Calculated properties

harmonic transition-state theory on rev-vdW-DF2 predicts that the reaction Rh(CH2CHCH2)3* + O* → Rh(CH2CHCH2)2* + CH2CHCH2O* on Rh(111) precovered with 10.2 O per nm² (1.57 nm² surface supercell) (remark: this method missed its lab check on clean surfaces' barriers; only an estimate, as no saddle converged; may be too fast, as any rise to the separated fragments isn't counted) has a log10 of the site-normalized forward rate constant in s⁻¹ at unit coverages, 200 °C of 2.0, a log10 of the site-normalized forward rate constant in s⁻¹ at unit coverages, 300 °C of 4.0 and a log10 of the site-normalized forward rate constant in s⁻¹ at unit coverages, 400 °C of 5.4.

rev-vdW-DF2 gives the B2(a) → 2 B(a) step on an Al3Ti(110) slab with Al termination (remark: the saddle has no imaginary mode on a rigid slab; a lower path, on which other bonds change too, may exist) a stretched B–B distance of the dissociating bond in the transition state of 2.96 angstrom, a transition-state net Bader charge of the adsorbate of -4.03 e and a ZPE(TS) − ZPE(reactant state) of -0.07 eV.